Computed values

Formula & Space group & Theory & Result \\
\hline
Zr$_{2}$Au$_{2}$Ga$_{3}$ & Cmcm & DFT (r2SCAN) & ρλ along the worst axis 30.0 ×10⁻¹⁶ Ω m² \\
BaCa2Mg9 & R-3m & DFT (r2SCAN) & ρλ along the worst axis 18.9 ×10⁻¹⁶ Ω m² \\
NiAs-type ZrTe & P6$_{3}$/mmc & DFT (r2SCAN) & ρλ along the worst axis 32.2 ×10⁻¹⁶ Ω m² \\
CeSi & Pnma & DFT (r2SCAN) & ρλ along the worst axis 27.0 ×10⁻¹⁶ Ω m²; charge-current spin polarization P$_{j}$ -39 % \\
CmAuAl4Ge2 & R-3m & DFT (r2SCAN) & ρλ along the worst axis 139 ×10⁻¹⁶ Ω m²; charge-current spin polarization P$_{j}$ 28 % \\
La$_{2}$InSb & Cmcm & r²SCAN+rVV10 & ρλ along the worst axis 312 ×10⁻¹⁶ Ω m² \\
Fe$_{7}$SnN$_{2}$ & P4/mmm & DFT (r2SCAN) & ρλ along the worst axis 37.4 ×10⁻¹⁶ Ω m²; charge-current spin polarization P$_{j}$ -20 % \\
Y$_{8}$Sc & I4/mmm & DFT (r2SCAN) & ρλ along the worst axis 47.6 ×10⁻¹⁶ Ω m² \\